Simulation summary

[PBEsol] tetragonal Si8C2Sn5Ge (I-42m) (remark: doubtful: the cell and its end members may not have kept one structure): mixing enthalpy with respect to P-4m2 Si4CGe3 and P-4m2 Si4CSn3 = 12.45 meV per atom